First-principles data

formula  space group  case  functional  calculated band gap [eV]
CdZn3STe3  Pmm2  -  HSE06  1.88
orthorhombic Cs₂GeCl₃Br  Fmm2  -  HSE06  2.38
orthorhombic WCo₅PtAl  Amm2  -  optPBE-vdW  0.00
orthorhombic LiSnBr₃  Cmc2₁  -  HSE06  3.56
tetragonal MnAuZn₂  I4̄m2  -  PBEsol+DMFT  0.00
rhombohedral CaZrNi₂Sb₂  R3m  -  LDA+U  0.00
Ba2Bi2O2Te3  C2/m  (010) surface, 8.7 Å film  r2SCAN+D3(BJ)  1.32
(112̄0) rhombohedral Cd₃Hg₂Se₅ surface  R3m  8.6 Å slab  r²SCAN  1.32